Crystal & Symmetry & System & experimental value & Method & Remark & Result \\
\hline
monoclinic AlNbO4 & C2/m & +1.5% uniaxial strain along [010] & - & GW (G0W0 from HSE06) & - & calculated smallest direct gap 6.414 eV \\
monoclinic C28H16S2 & P21/c & external pressure of 4.5 GPa & - & HSE06+D3(BJ) & - & calculated smallest direct gap 2.603 eV \\
triclinic C16H8N2 & P-1 & - & - & HSE06+D3(BJ) & doubtful: the cell isn't fully relaxed & calculated smallest direct gap 2.228 eV; hole mass (harmonic mean over directions) 3.091 m_e \\
cubic V2RbCsN4 & F-43m & -3.6% biaxial strain parallel to (001) & - & HSE06 & - & calculated smallest direct gap 1.216 eV; energy relative to the unstrained cell 20.45 meV/atom; mean in-plane stress, positive in tension -5.157 GPa \\
orthorhombic Pb4O2TeSe & Amm2 & - & - & HSE06 & - & calculated smallest direct gap 1.752 eV; median energy of the optical transitions 3.519 eV \\
trigonal Bi5SbS4Te5 & P3m1 & +2% biaxial strain parallel to (0001) & - & HSE06+D3 & - & calculated smallest direct gap 0.603 eV; energy relative to the unstrained cell 6.150 meV/atom; mean in-plane stress, positive in tension 1.625 GPa \\
SnGe2Si2 & Imm2 & - & - & MS0 & - & calculated smallest direct gap 0.490 eV \\
triclinic C4H10O & P1 & external pressure of 1.5 GPa & - & HSE06+D3(BJ) & doubtful: the cell isn't fully relaxed & calculated smallest direct gap 7.859 eV \\
monoclinic PdNiK4Te4 & C2/m & - & - & evGW0@PBEsol & - & calculated smallest direct gap 1.105 eV \\
monoclinic C6H5NO3 & P21/m & - & - & HSE06+D3 & - & calculated smallest direct gap 4.050 eV; hole mass (harmonic mean over directions) 2.510 m_e \\
monoclinic Au2ClF3 & C2 & +3.6% [001]/[010] shear strain & - & r2SCAN+SOC & doubtful: the gap is so narrow that the bands may be crossed or inverted & calculated smallest direct gap 0.204 eV \\
LiSr2CuO4 & P4/mmm & - & - & B3PW91 & - & calculated smallest direct gap 2.713 eV \\
trigonal BiNa3As6Se12 & P-3 & - & - & r2SCANh & - & calculated smallest direct gap 2.024 eV \\
orthorhombic carbon disulphide (CS2) & Pnma & - & - & HSE06+D3 & - & calculated smallest direct gap 4.332 eV; hole mass (harmonic mean over directions) 2.127 m_e \\
monoclinic CdBH5 & C2/c & -0.5% biaxial strain parallel to (001) & - & HSE06 & - & calculated smallest direct gap 3.647 eV; hole mass (harmonic mean over directions) 1.013 m_e \\
rhombohedral Al2NP & R3m & external pressure of 8 GPa & - & HSE06 & - & calculated smallest direct gap 0.344 eV \\
monoclinic GaAlFe2K2H12 & C2 & +1.5% biaxial strain parallel to (001) & - & HSE06 & - & calculated smallest direct gap 3.527 eV \\
rhombohedral Bi2CdK2Rb2 & R-3m & - & - & HSE06 & - & calculated smallest direct gap 0.947 eV \\
triclinic C8H8ClNO6 & P-1 & - & - & HSEsol & - & calculated smallest direct gap 4.028 eV \\
AgYF4 & P4/mmm & - & - & HSE06 & - & calculated smallest direct gap 4.793 eV; median energy of the optical transitions 14.11 eV \\
rock-salt rubidium fluoride & - & - & band gap 10.4 eV & HSEsol & - & calculated smallest direct gap 7.761 eV \\
monoclinic C7H8N4S & P21 & external pressure of 1 GPa & - & HSE06+D3 & - & calculated smallest direct gap 3.826 eV; hole mass (harmonic mean over directions) 3.187 m_e \\
triclinic selenium monosulfide (SeS) & P1 & +1% biaxial strain parallel to (001) & - & PBEsol+D3(BJ) & - & calculated smallest direct gap 1.971 eV \\
triclinic C7H3ClN2O2 & P-1 & ε_[010] = -0.8%, uniaxial & - & rVV10 & - & calculated smallest direct gap 2.513 eV \\
rhombohedral Hf4Te3SeH4I4 & R3m & - & - & HSE06 & - & calculated smallest direct gap 2.632 eV \\
monoclinic W4S6TeSe & Pm & - & - & B1WC & - & calculated smallest direct gap 1.857 eV \\
tetragonal silver orthovanadate (Ag3VO4) & I-42m & - & - & HSE06 & - & calculated smallest direct gap 2.450 eV \\
rhombohedral LaClAt2 & R3m & +3% (0001) biaxial strain, out-of-plane dimension fixed & - & HSE06+D3 & - & calculated smallest direct gap 2.976 eV; hole mass (harmonic mean over directions) 0.595 m_e \\
ZrTiSe2H2Br2 & R3m & -2.25% biaxial strain in the (0001) plane & - & r2SCAN+rVV10 & - & calculated smallest direct gap 1.618 eV \\
monoclinic Ir2Na2Rb3KBr12 & Cm & - & - & DD-r2SCANH & - & calculated smallest direct gap 4.600 eV \\
tetragonal GaInCdGeN4 & I-4 & ε_[100] = -1%, uniaxial & - & HSE06 & - & calculated smallest direct gap 1.817 eV; hole mass (harmonic mean over directions) 0.379 m_e; energy relative to the unstrained cell 0.579 meV/atom; uniaxial stress, positive in tension -1.452 GPa \\
Sc2SbPO6 & R3m & - & - & B3LYP & - & calculated smallest direct gap 4.942 eV \\